formula; space group; theory; average energy of a set of vacancies [eV]
ZrMnSi; Pnma; r2SCAN; 2.72
Fe3Co2Al3; R3m, no. 160; r2SCAN; 0.65
Ti2MnCo3; R-3m, no. 166; r2SCAN; 2.19
ScCuBe3Zn; P-6m2, no. 187; r2SCAN; 1.71
Zr4Fe6AlSi; P-3m1, no. 164; r2SCAN; 2.82
BaLaNd3Au4; Pmmn, no. 59; r2SCAN; 1.37
W6Re2PtC7; P-6m2, no. 187; r2SCAN; 3.44
MnFeCo2; Fm-3m, no. 225; r2SCAN; 2.29
La3Ge5; Cmcm, no. 63; r2SCAN; 0.52
ordered SmGe0.5Si0.5; Amm2, no. 38; r2SCAN; 2.01
Ta5GaSi3; Pnma, no. 62; r2SCAN; 0.97
beta-ZrSi; -; r2SCAN; 2.39